We ran r2SCAN meta-GGA on a (10$\bar{3}$) slab of monoclinic BiSc$_{6}$Se$_{3}$ [P2$_{1}$/m] and found that its work function is 3.17 eV.

We ran r2SCAN meta-GGA on a (01$\bar{1}$2) slab of alpha-ditantalum carbide and found that its work function is 3.71 eV.

When a (211) slab of tetragonal Dy$_{2}$MgSi$_{2}$ [P4/mbm] is calculated with r2SCAN meta-GGA, the work function is 3.59 eV.

When a (211) slab of cubic MoOsTa$_{2}$ [Fm$\bar{3}$m] is calculated with r2SCAN meta-GGA, the work function is 3.99 eV.

When a (110) slab of tetragonal AlCdZr$_{2}$ [P4/mmm] is calculated with r2SCAN meta-GGA, the work function is 3.73 eV.

When a (102) slab of tetragonal Ag$_{2}$AsCuSe$_{4}$ [I$\bar{4}$2m] is calculated with r2SCAN+rVV10, the work function is 5.55 eV.

When a (0001) slab of 1T-titanium(IV) selenide is calculated with optB86b-vdW, the work function is 5.52 eV.

When the (010) surface plane of monoclinic TlBa₃N [C2/m] is calculated with r2SCAN meta-GGA, the work function is 2.66 eV.

When a (411) slab of tetragonal Mo$_{4}$Si$_{3}$V [I4/mcm] is calculated with r2SCAN meta-GGA, the work function is 4.35 eV.

When a (001) slab of tetragonal AuNb [P4/nmm] is calculated with r2SCAN meta-GGA, the work function is 4.80 eV.

We ran r2SCAN meta-GGA on a (110) slab of orthorhombic Co$_{5}$Fe$_{2}$Ge [Pbam] and found that its work function is 4.46 eV.

When a (01$\bar{1}$) slab of triclinic Hf$_{5}$LiTe$_{10}$ [P$\bar{1}$] is calculated with r2SCAN+rVV10, the work function is 4.05 eV.